First-principles data

rev-vdW-DF2 predicts that Ir(acac)(ads) + O(ads) → Ir(ads) + CH3C(O)2CHC(CH3)O(ads) on Ir(100) (acac: acetylacetonate) has a Ir-C distance in the transition state (breaking bond) of 3.20 Å, a C-O distance in the transition state (forming bond) of 2.22 Å, a magnitude of the transition state's imaginary frequency (rigid slab) of 146 cm-1, a net Bader charge on the adsorbate in the transition state of -1.35 e and a zero-point correction to the forward barrier of 0.02 eV.